Compound & Symmetry & Functional & Remark & Result \\
\hline
AlInPSb & Pmm2 & LDA & - & heat of formation -0.24 eV per atom \\
ordered Ge$_{0.2}$Si$_{0.8}$ & I$\bar{4}$m2 & GFN1-xTB (tight binding) & without LO-TO splitting & highest phonon wavenumber at q = 0 (without LO–TO splitting) 439 cm-1 \\
ordered MgS$_{0.25}$Te$_{0.75}$ & Cm & PBEsol & - & theoretical minimum direct energy gap 1.865 eV \\
AlB$_3$P$_2$Sb$_2$ & Cmm2 & PBEsol & - & mean atomic volume 16.7 A^3/atom \\